First-principles data

## GaScY [P-62m]
r²SCAN results
Y 4d projected DOS at the Fermi level (states/eV per Y atom): 0.62
Sc 3d projected DOS at the Fermi level (states/eV per Sc atom): 0.64
Ga 4s projected DOS at the Fermi level (states/eV per Ga atom): 0.006
Ga 4p projected DOS at the Fermi level (states/eV per Ga atom): 0.25